Calculated properties

Within r²SCAN, Ni3InSnSe2 in R-3m is found to have a density of states within about 0.4 eV of the Fermi level of 0.487 states/eV per atom.
The (100) face of Cu8Si in No. 139 (15.0 Å thick film) was studied in LDA, where its work function equals 4.53 eV.
Within HSE06, Sr3Na3P2Sb in No. 189 is found to have a calculated band gap of 1.52 eV.
A slab model of the (10-10) surface of Sn2AuCo3 (around 11 Å in thickness, indices relative to the ordered structure's axes, outermost Sn exchanged for Bi) was studied in vdW-DF-cx, where its net magnetic moment equals 0.32 μB per atom.
Within vdW-DF3-opt1, KHI2 in I4/mcm is found to have a hole mass (harmonic mean over directions) of 0.692 m_e.
Within PBEsol, the (110) face of CuScSe2 in No. 12 (11.1 Å thick film) is found to have an electron affinity of 4.26 eV.
Within PET-OMAD-S (machine-learned potential), AgLi4Lu in No. 191 is found to have a formation energy of 0.04 eV per atom.
The (010) face of ordered PbS0.5Se0.5 in No. 69 (15.0 Å thick film) was studied in r²SCAN+rVV10 (remark: doubtful: it includes the strain energy of another functional's geometry), where its surface energy equals 0.38 J/m².
Within PBEsol, K2CaBr4 in C2/m (remark: doubtful) is found to have a hole mass (harmonic mean over directions) of 1.865 m_e.
The (100) face of AgSbS2 in No. 62 (12.4 Å thick film) was studied in HSE06, where its mean distance to the nearest neighbour equals 2.501 Å, its distance between the film's outermost nuclei equals 10.76 Å and its shortest distance between two atoms equals 2.402 Å.
Within PBEsol, the (001) face of Co5Se8 in No. 216 (14.5 Å thick film) is found to have a work function of 5.09 eV.
The (11-20) face of Mn2PbO6 in No. 162 (9.8 Å thick film) was studied in HSE06 (remark: not the ground state), where its work function equals 7.03 eV.
Within PBEsol, a Rh-on-Be substitution (Rh_{Be}) in wurtzite BeO in No. 186 (substituted fraction x = 1/18) (remark: doubtful: two programs disagree under PBEsol) is found to have a largest spin moment on one atom of 1.977 μB.
A slab model of the (10-11) surface of AlP3 (approx. thickness 10 Å, Ge instead of the outermost Al) was studied in PBEsol, where its density of states within about 0.2 eV of the Fermi level equals 0.275 states/eV per atom.
Within LDA, a neutral In vacancy (site 5 of 7) in In7N2PAs4 in Imm2 (28-atom cell) is found to have a calculated gap between filled and empty levels of 0.000 eV.
Within optPBE-vdW, a neutral vacancy on the N sublattice (V_{N}) (next to 3 Mg and 3 Nb) in Nb3ZrMg4N8 in No. 166 (32-atom cell, μi = μi(pure element)) is found to have a formation energy of 3.02 eV.
A Br-on-F substitution (Br_{F}) in Ag2H2OFI in No. 4 (substituted fraction x = 1/4) was studied in r²SCAN, where its lattice constant a equals 5.047 Å, its lattice constant b equals 7.932 Å, its lattice constant c equals 6.293 Å, its mean distance from the doped site to its 2 nearest neighbours equals 2.209 Å and its change in volume per atom equals 10.20 %.
Within vdW-DF2, a Zr-on-Sc substitution (Zr_{Sc}) in Ni4ScLa in No. 216 (substituted fraction x = 1/4) (remark: doubtful: it includes the strain energy of another functional's geometry) is found to have a substitution energy of 0.77 eV.
Within LDA, a Te-on-Se substitution (Te_{Se}) in Tl2Pd3Se2 in No. 166 (substituted fraction x = 1/8) (remark: doubtful: it includes the strain energy of another functional's geometry) is found to have a substitution energy of 0.27 eV.
Within r²SCAN, a neutral P-on-As antisite defect (P_{As}) (site 3 of 3) in ordered InP0.25As0.75 in No. 6 (32-site supercell) is found to have a mean outward shift of the defect site's first shell of neighbours of -0.061 Å and a largest shift of a host atom of 0.065 Å.
InPdSr in No. 62 was studied in r²SCAN, where its formation energy equals -0.72 eV per atom.
A sheet of MoTlOCl4 was studied in LDA, where its ionization potential equals 6.09 eV.
WMo2V8Hf in No. 156 was studied in PBEsol, where its volume equals 14.3 Å³ per atom.
The (110) face of AlSb in No. 136 (13.3 Å thick film) was studied in PBEsol, where its surface energy equals 0.65 J/m².
A freestanding sheet of Ga2Mg2S5 in No. 164 (1 monolayer) was studied in TASK, where its ionization potential equals 5.83 eV.
Within WC, a Hg-on-Al substitution (Hg_{Al}) in Ta2AlScO8 in No. 10 (substituted fraction x = 1/4) is found to have a net spin moment of the cell of 1 μB and a largest spin moment on one atom of 0.207 μB.
Tl substituting for In in wolframite InTaO4 in P2/c (25% Tl) was studied in AK13, where its calculated widest gap near the Fermi level equals 3.452 eV and its calculated gap between filled and empty levels equals 3.452 eV.
In2Zr8TiHf in No. 12 was studied in r²SCAN, where its density equals 7.381 g/cm³, its mean distance to the nearest neighbour equals 3.108 Å, its lattice constant a equals 8.871 Å, its lattice constant b equals 8.801 Å, its lattice constant c equals 7.183 Å and its β of the conventional cell equals 108.0 °.
Within PBEsol, a neutral vacancy on the Ni sublattice (V_{Ni}) in NiPt6W in No. 123 (32-atom cell, μi = μi(pure element)) is found to have a formation energy of 0.63 eV.
Pd3Pt5 in No. 123 was studied in r²SCAN, where its density of states within about 0.4 eV of the Fermi level equals 1.497 states/eV per atom.
Within WC, Zn3AuNiRhZr3 in No. 143 is found to have a density of states within about 0.4 eV of the Fermi level of 0.653 states/eV per atom.
The (010) face of Nb3As2P in No. 44 (5.1 Å thick film) was studied in HSE06 (remark: doubtful: it includes the strain energy of another functional's geometry), where its surface energy equals 2.83 J/m².